First-principles data

Calculations on the etch step Cl2(g) → Cl (held as an anion, near the surface but with no covalent bond to it) + Cl (on the site's neighbour Ge and the site's own Si), with the surface's Ge-Si (the named bond) parted (the first reaction of Cl2 near the Si-Ge dimer bond of (*Ge)2(*GeCl)SiCl) on dimerized Si0.5Ge0.5(100)-(2×1) with all dimer atoms singly capped by chlorine (near the site: one Ge that starts bonded to Cl at 2.16, Si at 2.40, Si at 2.41 and Si at 2.46 Å, 1.22 nm² cell) with HSE06-D3(BJ)//r2SCAN+rVV10 (remark: its k-points omit Γ, so the gap may be too wide; one random arrangement of the alloy) yield a theoretical gap between the highest occupied and lowest unoccupied levels of the thin slab before reaction, including surface states of 1.89 eV, a slab HOMO energy vs. vacuum before the reaction step of -6.59 eV, a slab LUMO energy vs. vacuum before the reaction step of -4.69 eV, a theoretical band gap of the thin slab at the transition state, including surface states of 1.69 eV and a theoretical thin-slab band gap including surface states with the products adsorbed of 1.47 eV.
With HSE06-D3(BJ)//r2SCAN+rVV10, we obtain for the reaction O-Zr(NMe2)3* + H2O → O-Zr(NMe2)2(OH)* + HNMe2 (co-reactant's ligand exchange; following O-H* + Zr(NMe2)4 → O-Zr(NMe2)3* + HNMe2; the grafted Zr is bonded to one O and two OH of the surface) on hydroxylated α-Al2O3(0001), with 15.3 bridging OH per nm² (in-plane supercell area of 1.37 nm²) a theoretical gap between the highest occupied and lowest unoccupied levels of the unreacted thin slab (surface states included) of 4.15 eV, a slab HOMO energy vs. vacuum before reaction of -5.13 eV, an energy of the slab's lowest unoccupied state relative to the vacuum level before reaction of -0.98 eV, a theoretical thin-slab Eg including surface states after reaction and desorption of any gaseous byproduct of 4.42 eV, a vacuum-aligned highest occupied eigenvalue of the slab in the final state without any gas-phase product of -5.47 eV and a lowest unoccupied energy level of the product slab with respect to vacuum, without any gaseous by-product of -1.05 eV.
Calculations on the reaction GeH3SiH3(g) → GeH2SiH3* + H* (dissociative adsorption) at facing atoms of two dimer rows (bare Si and bare Si) on clean Si(001)-2×1 (2.36 nm² cell) with HSE06-D3(BJ)//r2SCAN+rVV10 (remark: a state with two lone dangling bonds may have a lower, spin-polarized form; its k-points omit Γ, so the gap may be too wide) yield a theoretical band gap of the thin slab with adsorbed products (surface states included) of 0.94 eV.
With HSE06-D3(BJ)//r2SCAN+rVV10, we obtain for the etch step (*O)Si(OH)3 + H2O(g) → *OH + Si(OH)4(g) (H2O breaking the last Si-O back bond; once the site has reacted with 2 H2O) on amorphous Si2N2O with 1.7 NH2, 3.4 OH and 3.4 NH per nm² (at the Si that starts bonded to O at 1.62, O at 1.63, O at 1.63 and O at 1.68 Å, whose 1.68 Å bond breaks, 1.18 nm² cell) (remark: its edge-sharing tetrahedra may be unusually reactive; one patch of a glass that a learned potential made; one site of one small amorphous model; the product has a lower form; the surface is metastable, as it has a lower form) a theoretical band gap Eg of the thin slab after reaction (surface states included, any gas-phase product removed) of 4.97 eV, a vacuum-aligned highest occupied level of the product slab, free of gaseous products of -5.82 eV and a vacuum-aligned lowest unoccupied level of the product slab, free of gaseous products of -0.85 eV.